Calculated properties

RhInGa (Pnma); DFT (r2SCAN); B_0 134 GPa
Fe2IrGa (F-43m); DFT (r2SCAN); DOS at E_F 0.63 per eV per atom
Sc3Rh4Cu (R-3m); DFT (r2SCAN); Sc–Rh nearest-neighbor distance 2.60 Å; Rh–Cu nearest-neighbor distance 2.70 Å
ErPtAs (P63/mmc); DFT (r2SCAN); cell volume per atom 19.6 Å³/atom
Sc2Al2Ge2C (I4/mmm); DFT (r2SCAN); formation enthalpy -0.57 eV atom⁻¹
ScMgZn6 (Amm2); DFT (r2SCAN); ε′(633 nm) -12; imaginary part of the relative permittivity at 633 nm 29
Y4SiTe3 (Cmmm); r2SCAN+rVV10; C_abs/V of a small sphere in water (400–700 nm) 16 μm²/μm³; C_abs/V of a small sphere in water (700–1350 nm) 13 μm²/μm³
AuRhSe2 (R-3m); r2SCAN+SOC; spin-splitting energy ΔE (VB) 0.00 meV; valence-band spin-splitting strength α_v 0.00 eV Å; conduction-band spin splitting 0.00 meV; conduction-band spin-splitting constant α 0.00 eV Å
Na2CeUTe4 (P2/m); hybrid DFT (HSE06); theoretical minimum direct energy gap 1.33 eV
Ni4CoFeS8 (F-43m); DFT (r2SCAN); CIELAB lightness L* 75; a* (CIELAB colour) -3; CIELAB b* 5; C*_ab 5
Gd2SnI2 (P-3m1); r2SCAN+rVV10; ratio of bulk to shear moduli (K/G) 1.83; longitudinal elastic wave velocity (v_l) 2.56 km/s; shear sound velocity 1.44 km/s; average sound velocity 1.60 km/s; Debye temperature 144 K; minimal lattice thermal conductivity (k_min) 0.28 W/m·K
LaPt5 (P6/mmm); DFT (r2SCAN); reflectance (λ = 450 nm) 58 %; reflectance (λ = 550 nm) 66 %; reflectance (λ = 633 nm) 63 %; reflectance (λ = 650 nm) 63 %